{"compound": "a-SiO_x with x = 1.75 (simulation cell: Si40O70)", "system": "reaction Si-O + H2O → Si-OH + H-O of one molecule with one Si-O bond, attack on Si bonded to 4 O, cleaving one typical 1.62 Å bond to O that bridges 2 Si at 127°", "method": "PBE0-D3(BJ) on r²SCAN+rVV10 geometries", "remark": "barely checked against measurements; the glass is a bond-switching model; probably about 0.2 eV too low, to judge by coupled cluster on molecules", "ETS (vs. free gas + empty glass) [eV]": 1.38, "barrier height from the molecule's lowest-energy configuration adjacent to the bond [eV]": 1.72}
{"compound": "amorphous SiO2 with 4.1 OH per nm²", "system": "reaction O-H* + Mo(PhEt)2 → O-Mo(PhEt)(PhEt·H)* (Mo(PhEt)2 = bis(ethylbenzene)molybdenum) at a full inhibitor layer of bis(dimethylamino)dimethylsilane (bound by SiMe2(NMe2)2 + H* → SiC4H12N* + C2H7N; 2.1 per nm²), 1.45 nm² cell", "method": "rev-vdW-DF2//r²SCAN+rVV10", "remark": "not checked against measurements; one patch of a glass that a learned potential made; the slab has a lower form", "energy of the transition state with respect to the separated reactants [eV]": 1.76, "energy barrier with respect to the adsorbed state [eV]": 2.37, "shift of the transition-state energy by the inhibitor, inhibited less uninhibited surface, each at its best site [eV]": 1.81, "energy change of reaction from isolated reactants to adsorbed products [eV]": 0.90}
{"compound": "bare Mo(110)", "system": "reaction MoCl5 → MoCl5* (between the inhibitors) at a full inhibitor layer of pivalic acid (bound by tBuCOOH → C5H9O* + O* + ½ H2; 2.6 per nm²), 1.54 nm² cell", "method": "r²SCAN+rVV10", "remark": "not checked against measurements; the top may be a constrained point on the way into the layer", "energy of the transition state with respect to the separated reactants [eV]": -0.94}
{"compound": "amorphous Al2O3 with 7.2 OH per 100 Å² of surface", "system": "reaction O-[C3H9Si]* + AlMe3 → O-AlMe2* + [C3H9Si]Me (AlMe3 = trimethylaluminium) at a full inhibitor layer of (dimethylamino)trimethylsilane (bound by SiMe3(NMe2) + H* → SiC3H9* + C2H7N; 2.7 per nm²), less one molecule per cell,, surface cell area 1.11 nm²", "method": "HSE06-D3(BJ)//r²SCAN+rVV10", "remark": "not checked against measurements; from a constrained structure, not a true saddle; one patch of a glass that a learned potential made; the slab has a lower form", "energy of the transition state with respect to the separated reactants [eV]": 0.23, "energy barrier with respect to the adsorbed state [eV]": 2.06}
{"compound": "amorphous Si3N4 with surface densities of 4.3 NH2 and 4.3 NH per nm²", "system": "reaction [C5H7O2]* + Hf(MeCp)2Me(OMe) → Me* + [C5H7O2]Hf(MeCp)2(OMe) (Hf(MeCp)2Me(OMe) = methoxo(methyl)bis(methylcyclopentadienyl)hafnium) at a full inhibitor layer of acetylacetone (enol) (bound by Hacac + NH2* → C5H7O2* + NH3; 3.4 per nm²), less one molecule per cell,, surface cell area 1.16 nm²", "method": "ωB97M-V//r²SCAN+rVV10", "remark": "not checked against measurements; a higher saddle may lie on the way; an unconfirmed saddle; its edge-sharing tetrahedra may be unusually reactive; one patch of a glass that a learned potential made; the slab has a lower form", "energy of the transition state with respect to the separated reactants [eV]": 2.43, "energy barrier with respect to the adsorbed state [eV]": 3.52}
{"compound": "clean W(110) surface", "system": "reaction HfCp(NMe2)3 → Hf(C5H5)(NMe2)2* + NMe2* (HfCp(NMe2)3 = (cyclopentadienyl)tris(dimethylamido)hafnium), surface cell area 1.13 nm²", "method": "rev-vdW-DF2//r²SCAN+rVV10", "remark": "r2SCAN+rVV10 missed its lab check on barriers; crowded by its periodic images", "energy of the transition state with respect to the separated reactants [eV]": -2.38}
{"compound": "bare TiN(100) surface", "system": "reaction [C5H4N]* + Mo(NtBu)2(NMe2)2 → NMe2* + [C5H4N]Mo(NtBu)2(NMe2)* (Mo(NtBu)2(NMe2)2 = bis(tert-butylimido)bis(dimethylamido)molybdenum) at a full inhibitor layer of pyridine (bound by pyridine → C5H4N* + ½ H2; 4.5 per nm²), less one molecule per cell,, surface cell area 1.78 nm²", "method": "rev-vdW-DF2//r²SCAN+rVV10", "remark": "not checked against measurements; from a constrained structure, not a true saddle", "energy of the transition state with respect to the separated reactants [eV]": 3.70, "energy barrier with respect to the adsorbed state [eV]": 4.32}
{"compound": "non-crystalline ZrO2", "system": "reaction Zr-O + H2O → Zr-OH + H-O of one molecule with one Zr-O bond, at a typical 2.05 Å bond making Zr–O–Zr angles of 98° and 140°, target Zr bonded to 7 O, leaving O to 3 Zr", "method": "r²SCAN on r²SCAN+rVV10 geometries", "remark": "barely checked against measurements; a learned potential made the glass; other bonds change too; probably about 0.2 eV too low, to judge by coupled cluster on molecules; the search is unsure in glasses with a metal; the attacked bond doesn't fully break", "ETS (vs. free gas + empty glass) [eV]": 1.87, "barrier height from the molecule's lowest-energy configuration adjacent to the bond [eV]": 0.16}
{"compound": "bare ZrN(100) surface", "system": "etch step *NH + HCl(g) → Cl (on 1 Zr) + *NH-H (HCl splitting its H-Cl bond; once the site has reacted with 1 HCl), 1.36 nm² supercell", "method": "RPBE//r²SCAN+rVV10", "remark": "not checked against measurements; a barrierless path may exist", "ETS − E_separated reactants [eV]": 0.19, "reverse activation barrier, Ea,rev [eV]": 2.00}
{"compound": "hydrogenated amorphous silicon, with 10% H (modelled as H12Si108)", "system": "reaction Si-Si + H2O → Si-OH + H-Si of one molecule with one Si-Si bond, at one 2.34 Å bond picked as typical, with the attacked Si bonded to 4 Si, and the leaving Si to 4 Si at angles of 106°, 106° and 109° to the bond", "method": "rev-vdW-DF2 on r²SCAN+rVV10 geometries", "remark": "barely checked against measurements; a learned potential made the glass; other bonds change too; some cells of the glass have a lower form; probably about 0.2 eV too low, to judge by coupled cluster on molecules; the highest of 2 saddles; a higher saddle may lie on the way", "ETS (vs. free gas + empty glass) [eV]": 1.85}
{"compound": "amorphous HfO2 with 6.7 OH per 100 Å² of surface", "system": "reaction O-[C4H12NSi]* + Hf(NMe2)4 → O-Hf(NMe2)3* + [C4H12NSi]NMe2 (Hf(NMe2)4 = tetrakis(dimethylamido)hafnium) at a full inhibitor layer of bis(dimethylamino)dimethylsilane (bound by SiMe2(NMe2)2 + H* → SiC4H12N* + C2H7N; 1.7 per nm²), less one molecule per cell,, surface cell area 1.19 nm²", "method": "rev-vdW-DF2//r²SCAN+rVV10", "remark": "not checked against measurements; from a constrained structure, not a true saddle; one patch of a glass that a learned potential made", "energy of the transition state with respect to the separated reactants [eV]": -0.08, "energy barrier with respect to the adsorbed state [eV]": 1.14}
{"compound": "bare Ru(0001)", "system": "reaction Ru(acac)2(CO)2 → C12H13O6Ru* + H* (by C-H scission; Ru(acac)2(CO)2 = bis(acetylacetonato)dicarbonylruthenium), 1.57 nm² cell", "method": "RPBE//r²SCAN+rVV10", "remark": "r2SCAN+rVV10 missed its lab check on barriers", "energy of the transition state with respect to the separated reactants [eV]": 0.77}
{"compound": "porous OSG low-k dielectric (SiCOH) with Si:CH3 = 3:2 (represented by Si27C18O45H54)", "system": "reaction Si-CH3 + HF → Si-F + CH4 of one molecule with one Si-CH3 bond, at one 1.84 Å bond picked for a low transition state, with the attacked Si bonded to O at 1.62, O at 1.62, O at 1.63 and C at 1.84 Å, and the leaving C to H at 1.09, H at 1.09, H at 1.10 and Si at 1.84 Å at angles of 110°, 111° and 111° to the bond", "method": "r²SCAN+rVV10", "remark": "barely checked against measurements; the glass is a bond-switching model; probably about 0.2 eV too low, to judge by coupled cluster on molecules", "ETS (vs. free gas + empty glass) [eV]": 1.25, "barrier height from the molecule's lowest-energy configuration adjacent to the bond [eV]": 1.71}
{"compound": "clean Pt(111) surface", "system": "reaction MoCl5 → MoCl4* + Cl* at a full inhibitor layer of trimethoxy(propyl)silane (bound by Si(nPr)(OMe)3 → SiC6H15O3* + ½ H2; 1.8 per nm²), surface cell area 1.67 nm²", "method": "rev-vdW-DF2//r²SCAN+rVV10", "remark": "not checked against measurements; its electronic state is in doubt; the inhibitors move aside, over an unknown barrier; the top may be a constrained point on the way into the layer", "energy of the transition state with respect to the separated reactants [eV]": -0.73, "shift of the transition-state energy by the inhibitor, inhibited less uninhibited surface, each at its best site [eV]": 1.63}
{"compound": "2×1-reconstructed Si0.5Ge0.5(100) surface, one F per dimer atom", "system": "etch step (*Si)2GeF2 + F(g) → (*Si)GeF3 + *Si• (F• breaking the Ge-Si back bond, from the Ge side; once the site has reacted with 1 F2), site with one Ge atom initially bonded to two F (1.72, 1.77 Å) and two Si (2.39, 2.40 Å), 1.22 nm² surface cell", "method": "r²SCAN+rVV10", "remark": "this method missed its lab check on barriers; a barrierless path may exist; a lower path may exist; one random arrangement of the alloy; semilocal DFT tends to lower or remove radicals' barriers; the etchant has already bound at the start; the path was followed in a higher electronic state; the saddle may be that of another motion", "ETS − E_separated reactants [eV]": -2.38}
{"compound": "clean (001) surface of C54-TiSi2", "system": "reaction HfCl4 → HfCl4* (between the inhibitors) at a full inhibitor layer of bis(dimethylamino)dimethylsilane (bound by SiMe2(NMe2)2 → SiC4H12N* + C2H6N*; 1.3 per nm²), surface cell area 1.57 nm²", "method": "r²SCAN+rVV10", "remark": "not checked against measurements; the slab has a lower form; the top may be a constrained point on the way into the layer", "energy of the transition state with respect to the separated reactants [eV]": -0.39, "energy barrier with respect to the adsorbed state [eV]": 0.07}
{"compound": "clean Cu(111) surface", "system": "reaction Hf(NMe2)4 → C8H23HfN4* + H* (by C-H scission; Hf(NMe2)4 = tetrakis(dimethylamido)hafnium) at a full inhibitor layer of pyridine (bound by pyridine → C5H4N* + ½ H2; 4.7 per nm²), surface cell area 1.48 nm²", "method": "rev-vdW-DF2//r²SCAN+rVV10", "remark": "not checked against measurements; the inhibitors move aside, over an unknown barrier", "energy of the transition state with respect to the separated reactants [eV]": 2.19, "energy barrier with respect to the adsorbed state [eV]": 2.74}
{"compound": "amorphous SiCN:H with a hydrogen content of 39 at.% (simulation cell Si36N22C28H54)", "system": "reaction Si-C + CH3OH → Si-OCH3 + H-C of one molecule with one Si-C bond, at one 1.96 Å Si–C linkage selected for a low-energy saddle point, target Si bonded to 1 N and 3 C, leaving C to 1 H and 3 Si, with Si–C–X angles of 102°, 111° and 121°", "method": "rev-vdW-DF2 on r²SCAN+rVV10 geometries", "remark": "barely checked against measurements; the glass is a bond-switching model; probably about 0.2 eV too low, to judge by coupled cluster on molecules", "ETS (vs. free gas + empty glass) [eV]": 0.86, "barrier height from the molecule's lowest-energy configuration adjacent to the bond [eV]": 1.03}
{"compound": "native copper oxide modeled as Cu2O(100) with 5.6 bridging OH nm⁻²", "system": "reaction [C6H6N]* + HfCl4 → Cl* + [C6H6N]HfCl3 at a full inhibitor layer of aniline (bound by aniline + OH* → C6H6N* + H2O; 4.2 per nm²), surface cell area 1.43 nm²", "method": "HSE06-D3(BJ)//r²SCAN+rVV10", "remark": "not checked against measurements; from a constrained structure, not a true saddle", "energy of the transition state with respect to the separated reactants [eV]": 0.99, "energy barrier with respect to the adsorbed state [eV]": 1.54}
{"compound": "amorphous SiCN:H with a hydrogen content of 21 at.% (simulation cell Si46N32C26H28)", "system": "reaction Si-H + HF → Si-F + H2 of one molecule with one Si-H bond, at one 1.49 Å bond picked as typical, with the attacked Si bonded to H at 1.49, N at 1.81, C at 1.94 and C at 2.13 Å, and the leaving H to 1 Si", "method": "PBE0-D3(BJ) on r²SCAN+rVV10 geometries", "remark": "barely checked against measurements; the glass is a bond-switching model; this glass's gap and easiest reactions may be those of defects; probably about 0.2 eV too low, to judge by coupled cluster on molecules", "ETS (vs. free gas + empty glass) [eV]": 1.14, "barrier height from the molecule's lowest-energy configuration adjacent to the bond [eV]": 2.09}
{"compound": "H-free amorphous silicon oxycarbide with 9 at.% C (Si42C10O64 model)", "system": "reaction Si-O + H2O → Si-OH + H-O of one molecule with one Si-O bond, for cleavage of one 1.67 Å bond selected for a low transition-state energy, where the attacked Si has 4 O neighbors and the departing O has 2 Si neighbors, with an Si–O–Si angle of 133°", "method": "rev-vdW-DF2 on r²SCAN+rVV10 geometries", "remark": "barely checked against measurements; the glass is a bond-switching model; probably about 0.2 eV too low, to judge by coupled cluster on molecules", "ETS (vs. free gas + empty glass) [eV]": -0.03}
{"compound": "silicon-rich hydrogenated amorphous silicon nitride (SiN:H) with 13% H (modelled as Si52N56H16)", "system": "reaction Si-N + HF → Si-F + H-N of one molecule with one Si-N bond, at one 1.75 Å bond picked for a low transition state, with the attacked Si bonded to 3 N and 1 Si, and the leaving N to 3 Si at angles of 113° and 116° to the bond", "method": "rev-vdW-DF2 on r²SCAN+rVV10 geometries", "remark": "barely checked against measurements; the glass is a bond-switching model; probably about 0.2 eV too low, to judge by coupled cluster on molecules; the attacked bond doesn't fully break", "ETS (vs. free gas + empty glass) [eV]": -0.33, "barrier height from the molecule's lowest-energy configuration adjacent to the bond [eV]": 0.41}
{"compound": "PSG with a 1:8 P:Si atomic ratio (modeled as Si32P4O74)", "system": "reaction Si-O + H2O → Si-OH + H-O of one molecule with one Si-O bond, attack on Si bonded to 4 O, cleaving one typical 1.62 Å bond to O that bridges 2 Si at 137°", "method": "rev-vdW-DF2 on r²SCAN+rVV10 geometries", "remark": "barely checked against measurements; the glass is a bond-switching model; probably about 0.2 eV too low, to judge by coupled cluster on molecules; includes a lasting rearrangement of the glass", "ETS (vs. free gas + empty glass) [eV]": 1.36}
{"compound": "disordered RuO2 layer on Ru(0001), with 3.8 OH per nm² (a model of ruthenium's native oxide)", "system": "reaction [C6H6N]* + Ru(tmm)(CO)3 → [C6H6N]Ru(tmm)(CO)2* + CO (Ru(tmm)(CO)3 = tricarbonyl(trimethylenemethane)ruthenium) at a full inhibitor layer of aniline (bound by aniline + OH* → C6H6N* + H2O; 3.8 per nm²), less one molecule per cell,, 1.57 nm² cell", "method": "rev-vdW-DF2//r²SCAN+rVV10", "remark": "not checked against measurements; a spectator ligand has slipped on or left its metal; from a constrained structure, not a true saddle; its electronic state is in doubt; one patch of a glass that a learned potential made; the true top may be higher", "energy of the transition state with respect to the separated reactants [eV]": 2.07, "energy barrier with respect to the adsorbed state [eV]": 2.85}